First-principles data

formula & case & method & remark & result \\
\hline
bare GaN(10-10) & ordered monolayer of the sulfonic acid C4H10O3S (R-SO3H → RSO3* + H*, R = butyl, H* on a surface anion), 3.04 molecules per nm², 1 per cell & rev-vdW-DF2 & this kind of calculation missed its lab check; such changes were mostly too negative & change in work function on coating (the step in the vacuum level, with no band bending) -0.23 eV \\
silicon-doped Zn$_2$SnO$_4$ (P$_{4122}$) with Si substituting on 3.12% of Zn sites (7.7×10²⁰ cm⁻³) & ordered array of neutral impurities, 4 nearest-neighbor O, pure host's r2SCAN lattice, local symmetry 2, spin-orbit coupling neglected & TASK on r2SCAN geometries & not checked against measurements; another form is close in energy, and other methods may prefer it & Fermi level above the conduction band edge (undoped host with as many electrons in jellium) 1.300 eV \\
reaction Ru(acac)2(CO)2* → Ru(acac)(CO)2* + acac* on Al-terminated RuAl(100) precovered with 4.3 C2H5 per nm² & 1.61 nm² cell, acac: acetylacetonate & r2SCAN+rVV10//rev-vdW-DF2 & the same calculation in rev-vdW-DF2 missed its lab check on clean surfaces' barriers; only an estimate, as no saddle converged & activation barrier from the adsorbed reactant 0.73 eV \\
amorphous oxide of Ga and Zn in the atomic ratio 1:1 & O atom (bonded to 2 Ga and 1 Zn; 3.19 Å from the defect) at interstitial H (charge +1; as a hydroxyl; nearest metals Zn at 2.4 Å, Ga at 2.4 Å, Zn at 2.4 Å, Ga at 2.6 Å and Zn at 3.0 Å) & DFT-r2SCAN & not checked against measurements; a learned potential made the glass; without the cell's charged background, about 0.2 eV higher per unit of positive charge; with the core hole its sign may differ & initial-state O 1s binding-energy shift (relative to its element's mean in the defect-free film) -0.02 eV; initial-state O 1s binding-energy shift (relative to the same atom without the defect) 0.02 eV \\
δ-ZnCl2(100) & reaction Zn* + SMe2(g) → Zn(SMe2)* at a top Zn atom (originally bonded to 4 Cl), 1.82 nm² cell & r2SCAN+rVV10 & not checked against measurements & reaction energy of the ligand's uptake -0.74 eV \\
W(110) surface with a 1/2 ML (2×1) oxygen overlayer in threefold sites & surface O atom (bonded to 3 W, and to Al of the adsorbate; 0.2 Å above the adsorbate-free surface's top heavy atom; one of 2 alike) beside the adsorbed product of the step AlMe3 → AlMe2* + Me*, surface coverage 0.88 nm⁻² & r2SCAN on r2SCAN+rVV10 geometries & the product may have lower forms & Bader charge of O (ground state) -1.36 e; Bader charge of O (with the core hole, counting its charge) -0.88 e; range of the initial-state O 1s shifts over the like atoms (highest less lowest) 0.15 eV \\
zero-bias MIM junction of FE Hf$_{0.5}$Zr$_{0.5}$O$_2$(001) (Pca2_1) with W(110) on both sides & 8 cation planes thick, ordered alloy, bcc W strained to fit the film, abrupt single-domain model, polarization counted from cubic fluorite, with Ta in place of all the outermost cations and 1/2 O added for each outermost cation at its top interface, polarized toward the top interface & TASK on r2SCAN+rVV10 geometries & not checked against measurements & out-of-plane electric field in the film (negative if it opposes the polarization) -1.1 MV/cm \\
H* on Al/Ni-terminated NiAl(110) bearing 11.0 H* per nm² & 1.64 nm² of surface per periodic cell & r2SCAN+rVV10//rev-vdW-DF2 & the same calculation in rev-vdW-DF2 missed its lab check on clean surfaces; the clean surface's cell may differ in width & change in adsorption energy from the clean surface (positive if weaker) 0.36 eV \\
wet-etch step in which water cleaves the Ge-O bond of GeF$_3$-OSi(OH)$_3$ (cluster model of Ge silicate) & 3 additional explicit water molecules, pure water, associative pathway, not the lowest one found & r2SCAN-D4/SMD//B3LYP-D4 & this method missed its lab check & Gibbs energy barrier at 25 °C (largest rise from the reactants or any minimum reached first) 48.6 kJ/mol \\
H$_2$ on Ir(111) in the presence of preadsorbed Cp (1.2 × 10¹⁴ cm⁻²) & 1.61 nm² of surface per periodic cell & rev-vdW-DF2 & - & H-H bond length within the adsorbate 0.76 Å \\
addition channel of the gas-phase OsO$_4$ + SiH$_2$Cl$_2$ reaction leading to OsO$_3$(SiH$_2$ClO)Cl & - & ωB97X-D3(BJ) & - & reaction entropy at 298 K and 1 bar -148.8 J/(mol K); zero-point contribution to the reaction enthalpy 5.1 kJ/mol \\
shorted metal-ferroelectric-metal structure of Pca2_1 Hf$_{0.5}$Zr$_{0.5}$O$_2$(001) with Ti-terminated TiN(111) as top and bottom electrodes & 8 cation planes thick, ordered alloy, rock-salt TiN strained to fit the film, single domain, polarization counted from cubic fluorite, with Ga in place of all the outermost cations and 1/2 O removed for each outermost cation at its top interface, polarized away from the top interface & RPBE on r2SCAN+rVV10 geometries & not checked against measurements; an interface reacted; the film became distorted at an interface & out-of-plane electric field in the film (negative if it opposes the polarization) -9.6 MV/cm \\